Simulation summary

Mn2 S6 Ti1 in No. 164 | r2SCAN+rVV10, averaged at 300 K | avg. m$_{h}$* 0.83 m₀
Ca1 Ge2 O5 in No. 2 | r2SCAN, averaged at 300 K | avg. m$_{h}$* 3.51 m₀
B4 O7 Pb1 in No. 31 | r2SCAN, averaged at 300 K | avg. m$_{h}$* 1.91 m₀
CoScTe in F-43m | r2SCAN+rVV10, averaged at 300 K | avg. m$_{h}$* 0.56 m₀
Br1 Hg1 I1 in No. 59 | r2SCAN+D4, averaged at 300 K | avg. m$_{h}$* 1.06 m₀
Cs2Hg3Se4 in C222 | r2SCAN+rVV10, averaged at 300 K | avg. m$_{h}$* 0.53 m₀
chalcopyrite AgGaSe$_{2}$ in No. 122 | r2SCAN+D4, averaged at 300 K | avg. m$_{h}$* 0.57 m₀
In1 S1 in No. 58 | PBE, averaged at 300 K | avg. m$_{h}$* 0.75 m₀
As3 Cs1 Ge1 O6 in No. 160 | r2SCAN, averaged at 300 K | avg. m$_{h}$* 10.71 m₀
andalusite (Al$_{2}$SiO$_{5}$) | r2SCAN, averaged at 300 K | avg. m$_{h}$* 4.06 m₀
Ag1 Ba2 H6 Na1 in No. 123 | r2SCAN, without spin-orbit coupling, averaged at 300 K | avg. m$_{h}$* 0.30 m₀
Ge2 I4 Te3 in No. 164 | r2SCAN+D4, averaged at 300 K | avg. m$_{h}$* 0.74 m₀
Al1 O6 Sb1 Sr2 in No. 139 | r2SCAN, averaged at 300 K | avg. m$_{h}$* 1.88 m₀
Au1 Cu1 Na4 Sb2 in No. 12 | r2SCAN+rVV10, averaged at 300 K | avg. m$_{h}$* 0.42 m₀
LiHf2N3 in Immm | PBE, averaged at 300 K | avg. m$_{h}$* 0.845 m₀
Ge2SeCl2 in P-3m1 | r2SCAN+D4, averaged at 300 K | avg. m$_{h}$* 0.76 m₀
Ag1 As1 Cl2 Hg2 in No. 122 | r2SCAN, averaged at 300 K | avg. m$_{h}$* 1.58 m₀
Ca1 Pb2 S4 Sr1 in No. 99 | r2SCAN, averaged at 300 K | avg. m$_{h}$* 0.32 m₀
Ag1 Ga1 S1 Se1 in No. 24 | a calculation of effective masses (r2SCAN on HSE06's structure, without spin-orbit coupling) | avg. m$_{h}$* 0.93 m₀ | DOS effective mass of electrons m$_{de}$ 0.14 m₀ | m*$_{e}$ along the lightest axis 0.14 m₀ | maximum directional electron effective mass 0.16 m₀ | splitting between the lowest and next conduction bands at the conduction band minimum 1.83 eV | hole DOS mass 1.17 m₀
Cd1 S1 in No. 223 | r2SCAN, averaged at 300 K | avg. m$_{h}$* 0.78 m₀ [experiment: Cd1 S1 (wurtzite, P63mc): hole mass = 0.8 m_e]
2H-PbI$_{2}$ | r2SCAN+rVV10, averaged at 300 K | avg. m$_{h}$* 1.08 m₀
Ba2 O3 Pd1 in No. 71 | r2SCAN, averaged at 300 K | avg. m$_{h}$* 2.04 m₀
B1 O3 Tl1 in No. 167 | r2SCAN, averaged at 300 K | avg. m$_{h}$* 1.49 m₀
tetragonal YOCl in No. 129 | r2SCAN, averaged at 300 K | avg. m$_{h}$* 1.61 m₀
thenardite-type Cd$_{2}$SiO$_{4}$ | a calculation of effective masses (r2SCAN on HSE06's structure, without spin-orbit coupling) | avg. m$_{h}$* 3.80 m₀ | DOS effective mass of electrons m$_{de}$ 0.32 m₀ | m*$_{e}$ along the lightest axis 0.29 m₀ | maximum directional electron effective mass 0.35 m₀ | splitting between the lowest and next conduction bands at the conduction band minimum 3.74 eV | hole DOS mass 5.45 m₀
Ag1 Cu1 S1 in No. 63 | r2SCAN+rVV10, averaged at 300 K | avg. m$_{h}$* 0.519 m₀
O4 Sn1 Zn2 in No. 55 | r2SCAN, averaged at 300 K | avg. m$_{h}$* 4.137 m₀
Al4 Si1 Te4 in No. 82 | PBE, averaged at 300 K | avg. m$_{h}$* 0.60 m₀
Pb1 Se3 Sr2 in No. 164 | r2SCAN+rVV10, averaged at 300 K | avg. m$_{h}$* 0.59 m₀
Ge1 Li2 Pb1 S4 in No. 121 | r2SCAN, averaged at 300 K | avg. m$_{h}$* 0.63 m₀
O6 Pb2 Ta1 Y1 in No. 225 | r2SCAN, averaged at 300 K | avg. m$_{h}$* 1.90 m₀
Ba1 In2 O6 Po1 in No. 146 | a calculation of effective masses (r2SCAN on HSE06's structure, without spin-orbit coupling) | avg. m$_{h}$* 3.32 m₀ | DOS effective mass of electrons m$_{de}$ 2.07 m₀ | m*$_{e}$ along the lightest axis 0.68 m₀ | maximum directional electron effective mass 3.06 m₀ | splitting between the lowest and next conduction bands at the conduction band minimum 1.55 eV | hole DOS mass 15.38 m₀